DFT results

We ran PBE on PdPtTe2 in No. 164 and found that its E_f is -0.3 eV atom⁻¹.
We ran GFN1-xTB (tight binding) on GaB5N6 in No. 189 (remark: doubtful: it relaxed to a cell whose proportions differ from the given one's by over 8%) and found that its m_e* is 1.24 m_0.
We ran r2SCAN on K4ZnAsP in R3m (-1.5% uniaxial strain along [11-20]) and found that its unit cell dimension a is 5.683 Å, its length of lattice vector c is 26.53 Å, its crystal density is 2.222 g cm⁻³, its nearest-neighbor distance averaged over all atoms is 2.856 Å, its smallest first-neighbour distance of zinc is 2.192 Å and its maximum distance from Zn to its first-shell neighbors is 2.288 Å.
We ran HSEsol on CuBeN in No. 14 and found that its theoretical lowest direct band-gap energy E_dir is 2.188 eV.
We ran PET-OMat-S (machine-learned potential) on Ti7C3N4 in No. 107 (+3% biaxial strain in the (001) plane, other dimensions held) and found that its strain energy E_s is 31.69 meV atom⁻¹ and its direction-averaged in-plane stress σ_ip (positive for tension) is 16.03 GPa.
When Al5P2As2Sb in I-4m2 is calculated with PBE, the direction-averaged hole mass m_h (harmonic mean) is 0.397 m_0.
When SmPd2Ga2 in I4/mmm (-1.6% uniaxial strain along [100]) is calculated with PBE, the magnetic moment is 1.2 μB per atom.
When elpasolite cesium lithium yttrium chloride in No. 225 (at 6 GPa) is calculated with PBE, the unit cell dimension a is 9.971 Å, the crystal density is 3.848 g cm⁻³, the nearest-neighbor distance averaged over all atoms is 2.654 Å, the smallest first-neighbour distance of lithium is 2.417 Å, the maximum distance from Li to its first-shell neighbors is 2.417 Å and the volume strain ε_V is -17.07 %. Measurements on Cs2LiYCl6 (Fm-3m) at ambient pressure find a density of 3.31 g/cm³. Measurements on Cs2LiYCl6 (elpasolite (cubic K2NaAlF6 type), Fm-3m) at ambient pressure find a = 10.479 Å (powder X-ray diffraction).
When AsGaSe2Te in No. 160 is calculated with PBE+D3(BJ), the E_f is -0.3 eV atom⁻¹.
We ran PBEsol on Ga3AlSb4 in No. 156 and found that its E_f is -0.1 eV atom⁻¹.
When Ag5CuSn2 in No. 25 (-1% uniaxial strain along [010]) is calculated with PBEsol+D3, the N(E) within ~0.2 eV of E_F is 0.283 states/eV per atom.
When Mo2S2SeTe in No. 156 (-2% biaxial strain in the (0001) plane) is calculated with rev-vdW-DF2, the V/N is 20 A^3/atom.
When CdZnO2 in No. 156 is calculated with PBEsol, the Debye temperature derived from elastic moduli is 277.8 K.
We ran PBEsol on Ti2CO2 in I-4m2 (remark: doubtful) and found that its ⟨ε_∞⟩ is 8.399.
We ran PBE+D3(BJ) on InGaS2 in P-6m2 and found that its m_e* is 0.16 m_0.
We ran RPBE on GeSnO4 in No. 113 and found that its direction-averaged hole mass m_h (harmonic mean) is 1.495 m_0.